Task: estimate the r2SCAN + spin-orbit coupling result for electrons in BaCaZr2O6 (space group Imm2).
Answer: S (900 K, doping 1e+18 cm⁻³) -754 μV/K, S (900 K, doping 1e+19 cm⁻³) -556 μV/K, S (900 K, doping 1e+20 cm⁻³) -361 μV/K and S (900 K, doping 1e+21 cm⁻³) -182 μV/K

Q: What does r2SCAN+rVV10 give for RbGdS2 (space group R-3m, no. 166) (at 600 K)?
A: The κ_lat is 2.0 W/(m K), the lattice thermal conductivity κ_l in the absence of isotopic disorder is 2.0 W/(m K), the lattice thermal conductivity at a grain size of 100 nm is 1.7 W/(m K), the phonon thermal diffusivity is 1.4 mm²/s, the isochoric volumetric heat capacity is 1.48 MJ/(m³ K) and the heat-capacity-weighted anharmonic phonon linewidth as a percentage of frequency is 3.8.

Task: estimate the r²SCAN result for CdSc2S4 (space group Fd-3m) (at 300 K).
Answer: phonon frequency below which 50% of the heat is carried 42 cm^-1 and phonon frequency below which 90% of the heat is carried 141 cm^-1

Q: What does r²SCAN give for BaB5O7F3 (space group Cmc21)?
A: The max. polar LO freq. is 1477 cm^-1.

Q: What does r²SCAN give for Na2HgO2 (space group I4/mmm) (at 600 K)?
A: The grain-interior phonon thermal conductivity parallel to a at 100 nm grain size is 1.9 W/(m K), the intragrain lattice thermal conductivity along b for a grain size of 100 nm is 1.9 W/(m K) and the lattice thermal conductivity along the c axis within a single 100 nm grain is 3.0 W/(m K).

Task: estimate the r2SCAN + spin-orbit coupling result for ZnPt3O6 (space group Cmmm, no. 65) (remark: The undoped crystal's own electrons and holes change the coefficient by 10 μV/K or more up to 10¹⁹ per cm³ at 600 K and up to 10²⁰ at 900 K, and the second set's often at heavier doping and lower temperature too. Those values hang on the gap, and on giving electrons and holes the same relaxation time. r2SCAN usually makes a gap too narrow. HSE06 gives these bands a gap of 1.12 eV).
Answer: undoped conductivity σ divided by scattering time τ at 300 K 0.0011 ×10¹⁸ per Ω m s, undoped conductivity σ divided by scattering time τ at 600 K 0.31 ×10¹⁸ per Ω m s and undoped conductivity σ divided by scattering time τ at 900 K 2.3 ×10¹⁸ per Ω m s

Q: What does r²SCAN give for Na2PtO3 (space group Fddd, no. 70) (at 600 K)?
A: The Λ_median of heat-carrying phonons is 30 nm, the median phonon group velocity (heat-carrying modes) is 2.8 km/s and the median lifetime of heat-carrying phonons is 10 ps.

Task: estimate the r²SCAN result for V8C7 (space group P4332, no. 212) (at 300 K) (remark: metallic, and in good metals electrons carry most of the heat; the lattice part leaves out scattering by electrons, so may be too high).
Answer: κ_lat 30 W/(m K), lattice thermal conductivity κ_l in the absence of isotopic disorder 30 W/(m K), lattice thermal conductivity at a grain size of 100 nm 13 W/(m K), phonon thermal diffusivity 10 mm²/s, isochoric volumetric heat capacity 2.95 MJ/(m³ K) and heat-capacity-weighted anharmonic phonon linewidth as a percentage of frequency 0.38

Q: What does r2SCAN + spin-orbit coupling give for electrons in C6H4BrCu2N5 (space group Cc, no. 9) (remark: The undoped crystal's own electrons and holes change the coefficient by 10 μV/K or more up to 10¹⁸ per cm³ at 900 K, and the second set's often at heavier doping and lower temperature too. Those values hang on the gap, and on giving electrons and holes the same relaxation time. r2SCAN usually makes a gap too narrow. HSE06 gives these bands a gap of 2.37 eV; The electrons are so heavy that they may hop rather than move in bands, which the calculation assumes)?
A: The S (900 K, doping 1e+18 cm⁻³) is -611 μV/K, the S (900 K, doping 1e+19 cm⁻³) is -585 μV/K, the S (900 K, doping 1e+20 cm⁻³) is -389 μV/K and the S (900 K, doping 1e+21 cm⁻³) is -185 μV/K.

Task: estimate the r²SCAN result for Ca4OCl6 (space group P63mc, no. 186).
Answer: largest electro-optic tensor element r_ij 0.79 pm/V, (n³r)_max 4.31 pm/V and largest n³r divided by the dielectric constant along the field 0.43 pm/V

Task: estimate the HSE06 result for ZnSnP14 (space group Pnma, no. 62).
Answer: undoped Seebeck coefficient at 900 K -468 μV/K

Task: estimate the r²SCAN result for Er3NiAl3Ge2 (space group P-62m, no. 189).
Answer: highest phonon frequency ω_max 349 cm^-1, ⟨ω_ph⟩ 174 cm^-1, Debye temperature θ_D from the average phonon frequency 334 K, largest frequency gap in the phonon band structure 54 cm^-1, E_ZPE 32.4 meV atom⁻¹ and specific heat c_v at 298 K 0.267 kJ/(kg K)

Task: estimate the r2SCAN + spin-orbit coupling result for electrons in Zn2TeSe (space group P-4m2, no. 115).
Answer: S (600 K, doping 1e+18 cm⁻³) -327 μV/K, S (600 K, doping 1e+19 cm⁻³) -150 μV/K and S (600 K, doping 1e+20 cm⁻³) -59 μV/K

Q: What does r2SCAN+rVV10 give for SrCa4Se5 (space group C2/m) (at 300 K)?
A: The phonon frequency below which 50% of the heat is carried is 67 cm^-1 and the phonon frequency below which 90% of the heat is carried is 128 cm^-1.

Q: What does HSE06 + spin-orbit coupling give for HfTi2Ni4As4 (space group Pm, no. 6)?
A: The Seebeck coefficient S (undoped, DOS scattering, 300 K) is 13 μV/K, the Seebeck coefficient S (undoped, DOS scattering, 600 K) is 24 μV/K and the Seebeck coefficient S (undoped, DOS scattering, 900 K) is 33 μV/K.

Task: estimate the r2SCAN+U result for VSb3(PO4)6 (space group P1, no. 1).
Answer: average on-site force constant of V 363 N/m, average on-site force constant of Sb 628 N/m, average on-site force constant of P 1010 N/m and average on-site force constant of O 369 N/m

Q: What does r2SCAN+rVV10 give for cubic CsCdCl3 (space group Pm-3m)?
A: The vibrational contribution to the free energy at 50 K is 20 meV atom⁻¹, the vibrational contribution to the free energy at 100 K is 12 meV atom⁻¹, the vibrational contribution to the free energy at 200 K is -17 meV atom⁻¹, the vibrational contribution to the free energy at 298 K is -58 meV atom⁻¹, the vibrational contribution to the free energy at 600 K is -226 meV atom⁻¹ and the vibrational contribution to the free energy at 1000 K is -510 meV atom⁻¹.

Task: estimate the r²SCAN result for YWN3 (space group Ama2) (at 600 K).
Answer: phonon frequency below which 50% of the heat is carried 60 cm^-1 and phonon frequency below which 90% of the heat is carried 216 cm^-1

Task: estimate the HSE06 + spin-orbit coupling result for electrons in Mg2PdO4 (space group Imma).
Answer: S (300 K, doping 1e+18 cm⁻³) -574 μV/K, S (300 K, doping 1e+19 cm⁻³) -378 μV/K, S (300 K, doping 1e+20 cm⁻³) -195 μV/K and S (300 K, doping 1e+21 cm⁻³) -65 μV/K

Task: estimate the HSE06 + spin-orbit coupling result for holes in Cu2Ga2SeS3 (space group C2, no. 5).
Answer: (S²σ/τ)_max at T = 300 K subject to abs(S) ≥ 100 μV/K 13 ×10¹⁰ W/(m K² s)

Q: What does r²SCAN give for LaTa3O9 (space group P21/m, no. 11) (remark: has imaginary modes)?
A: The ε_∞ is 4.87, the refractive index n is 2.21, the optical birefringence is 0.146, the reflectance R (hν < E_g) is 0.141, the electronic polarizability α_e is 23.0 Å³ per formula unit and the max. polar LO freq. is 939 cm^-1.

Task: estimate the r2SCAN + spin-orbit coupling result for electrons in CdSnSbP (space group Cc, no. 9) (remark: The undoped crystal's own electrons and holes change the coefficient by 10 μV/K or more up to 10¹⁸ per cm³ at 600 K and up to 10¹⁸ at 900 K, and the second set's often at heavier doping and lower temperature too. Those values hang on the gap, and on giving electrons and holes the same relaxation time. r2SCAN usually makes a gap too narrow. HSE06 gives these bands a gap of 0.56 eV).
Answer: (S²σ/τ)_max at T = 300 K subject to abs(S) ≥ 100 μV/K 0.71 ×10¹⁰ W/(m K² s) and (S²σ/τ)_max at T = 600 K subject to abs(S) ≥ 100 μV/K 2.0 ×10¹⁰ W/(m K² s)

Task: estimate the r²SCAN result for Bi2Cu2O2SeS (space group P4mm, no. 99).
Answer: n (E ⊥ c) 3.514 and n_c 3.271

Task: estimate the r2SCAN+rVV10 result for BaSrTe2 (space group R-3m, no. 166) (at 600 K).
Answer: phonon thermal conductivity along the a axis 3.1 W/(m K), lattice thermal conductivity κ_l in the b direction 3.1 W/(m K) and κ_lat (c axis) 3.2 W/(m K)